DFT results

Calculations on beta-AgI [P63mc] (at 1 GPa) with r2SCAN meta-GGA yield a calculated min. direct gap of 1.830 eV. When AgI (wurtzite, P63mc) at ambient pressure is measured, the band gap is 2.8 eV (300 K).

With SCAN, we obtain for NiBi [P63/mmc] (on the lattice of NiSb) a DOS near E_F (about ±0.2 eV) of 0.472 states/eV per atom, a mean Fermi velocity ⟨v_F⟩ of 7.362 10⁵ m/s and a highest spin moment of any atom of 0.000 μ_B.

Calculations on hexagonal Na3Sb [P63/mmc] with DFT (PBEsol) yield a direction-averaged hole mass m_h (harmonic mean) of 0.179 m0, a VRH shear modulus G of 12.71 GPa, a VRH-averaged elastic modulus E of 31.60 GPa, a C11 of 43.31 GPa, a C12 of 15.51 GPa and a C13 of 4.67 GPa.

Calculations on TiSiC2 [P3m1] (-1% uniaxial strain along [0001]) with GLLB-SC (remark: doubtful) yield a m_e* of 0.34 m0.